Calculations on AlGaZn2Ca (No. 119) with r2SCAN yield an average interband ε₂ between 800 and 2500 nm of 17.
Calculations on Al6WTa (No. 123) with r2SCAN yield an average interband ε₂ between 800 and 2500 nm of 16.
Calculations on YTa2Si2 (I4/mmm) with r2SCAN yield an average interband ε₂ between 800 and 2500 nm of 20.
With r2SCAN, we obtain for Al2Ir2Ca (No. 129) an average interband ε₂ between 800 and 2500 nm of 34.
With r2SCAN, we obtain for AuIr2Sc4 (No. 166) an average interband ε₂ between 800 and 2500 nm of 25.
Calculations on Au14AgMg (No. 123) with r2SCAN yield an average interband ε₂ between 800 and 2500 nm of 16.
Calculations on HfCoB3 (Cmcm) with r2SCAN yield an average interband ε₂ between 800 and 2500 nm of 28.
With r2SCAN, we obtain for Zr8C5 (No. 166) an average interband ε₂ between 800 and 2500 nm of 28.
With r2SCAN, we obtain for Co3FeTi2 (No. 164) an average interband ε₂ between 800 and 2500 nm of 23.
Calculations on La3Si4 (No. 63) with r2SCAN yield an average interband ε₂ between 800 and 2500 nm of 30.
With r2SCAN, we obtain for PtPd5La6 (No. 71) an average interband ε₂ between 800 and 2500 nm of 6.9.
With r2SCAN, we obtain for CrTa3 (No. 71) an average interband ε₂ between 800 and 2500 nm of 35.
With r2SCAN, we obtain for AgPdHf (No. 63) an average interband ε₂ between 800 and 2500 nm of 11.
With r2SCAN+U, we obtain for PtPd2CuO6 (No. 65) an average interband ε₂ between 800 and 2500 nm of 10.
With r2SCAN, we obtain for Sc3Ag4Sn4 (Immm) an average interband ε₂ between 800 and 2500 nm of 23.
Calculations on RuCo2Zr8 (No. 12) with r2SCAN yield an average interband ε₂ between 800 and 2500 nm of 44.
Calculations on IrRhLaP2 (No. 129) with r2SCAN yield an average interband ε₂ between 800 and 2500 nm of 26.
With r2SCAN, we obtain for GaZnAgCu (No. 99) an average interband ε₂ between 800 and 2500 nm of 31.
With r2SCAN, we obtain for Ru3Ta2 (No. 139) an average interband ε₂ between 800 and 2500 nm of 40.
With r2SCAN, we obtain for SnGa3Ca2 (No. 8) an average interband ε₂ between 800 and 2500 nm of 36.
With r2SCAN, we obtain for Cu3MgBa2As4 (No. 115) an average interband ε₂ between 800 and 2500 nm of 6.2.
With r2SCAN, we obtain for ZnRh2La3 (No. 123) an average interband ε₂ between 800 and 2500 nm of 40.
With r2SCAN, we obtain for Au11CaSi (No. 12) an average interband ε₂ between 800 and 2500 nm of 48.
With r2SCAN, we obtain for Pd2Cu2Au5 (P-1) an average interband ε₂ between 800 and 2500 nm of 21.
Calculations on GaAuCa (No. 62) with r2SCAN yield an average interband ε₂ between 800 and 2500 nm of 32.
Calculations on La3Rh2Pd2Sn4 (Immm) with r2SCAN yield an average interband ε₂ between 800 and 2500 nm of 32.
With r2SCAN, we obtain for ScZr3P4 (P2/c) an average interband ε₂ between 800 and 2500 nm of 15.
Calculations on Sc8C3O3N (No. 166) with r2SCAN yield an average interband ε₂ between 800 and 2500 nm of 6.4.
Calculations on Ba2Al2Ge3 (C2/m) with r2SCAN yield an average interband ε₂ between 800 and 2500 nm of 9.7.
Calculations on Au2Cu8Si (No. 12) with r2SCAN yield an average interband ε₂ between 800 and 2500 nm of 39.
With r2SCAN, we obtain for Sr2Zn4AlSn3 (P-4m2) an average interband ε₂ between 800 and 2500 nm of 16.
With r2SCAN, we obtain for TiZn2Sn (P4/mmm) an average interband ε₂ between 800 and 2500 nm of 17.